Calculated properties

According to DFT-PBEsol, tetragonal RbMoPO₅Cl(100) (P4/nmm) (d_slab = 6.5 Å) has a valence band maximum below the vacuum level of 4.52 eV.
At the PBEsol+DMFT level, an Ag-for-Si substitution in L21 MnCo₂Si (sublattice concentration 1/8) shows a largest long-lived d-shell local moment in the paramagnetic state of 3.376 μ_B and a largest instantaneous d-electron local moment of 3.562 μ_B.
According to r2SCAN+rVV10+SOC, orthorhombic Ta₃Al (Cmcm) has a mean density of states in a window of roughly ±0.2 eV centred on E_F of 0.467 states/eV per atom.
At the r2SCAN+SOC level, the (100) surface of Cs2HfCl4Br2 (C2/m) (19.1 Å film) (remark: doubtful: it includes the strain energy of another functional's geometry) shows a surface energy σ of 0.11 J/m2.
According to DFT-HSE06, the (100) surface of AgCuIn2S4 (I-42m) (5.6 Å film) has a surface energy σ of 0.50 J/m2.
At the BLYP level, an Ir-for-Ru substitution in hexagonal Mg₇Y₃Ru (P6₃/mmc) (sublattice concentration 1/4) (remark: doubtful: it includes the strain energy of another functional's geometry) shows an energy of substitution of -1.08 eV.
At the DFT-r2SCAN level, hexagonal CoNi₂InSb(11-20) (P-6m2) (d_slab = 4.1 Å) shows a surface energy σ of 1.17 J/m2.
At the vdW-DF-C09 level, LuGaB2O5N (P1) (close pair) (remark: doubtful) shows a total magnetic moment per cell of 0.304 μ_B and a largest atomic spin magnetic moment of 0.129 μ_B.
At the DFT (LDA) level, the (100) surface of Na2TlPS4 (I-42m) (14.1 Å film) shows a valence band maximum below the vacuum level of 5.90 eV.
According to r2SCAN+D4, a neutral H interstitial in orthorhombic CaZn (Cmcm) (24-atom simulation cell) has a mean density of states in a window of roughly ±0.4 eV centred on E_F of 0.676 states/eV per atom.
According to DFT-PBEsol, a C-for-N substitution (site 2 of 2) in hexagonal Zr₄InN₃ (P6₃/mmc) (sublattice concentration 1/18) has an energy of substitution of 1.61 eV.
At the DFT-r2SCAN level, L12 AuCu₃(311) (Pm-3m) (d_slab = 5.6 Å) shows a surface energy σ of 1.61 J/m2.